Simulation summary

formula, case, method, remark, harmonic normal-mode frequency [cm-1]
Q³ α-cristobalite SiO2(101) surface (4.9 SiOH nm⁻²), "band of the torsion of OH bonded to Si (mixed with the bend of OH bonded to Hf; the lower in wavenumber of 2 such; one mode per cell) at the reacting site after the step Hf-O-H* + InMe3 → Hf-O-InMe2* + CH4 (earlier: HfCl4 binds at O-H and loses Cl as HCl, then H2O replaces the grafted group's Cl with OH, releasing HCl (three times)), 1.6 nm² supercell", PBEsol, such values missed their lab check in r2SCAN+rVV10; noisy force constants; the product may have lower forms, 870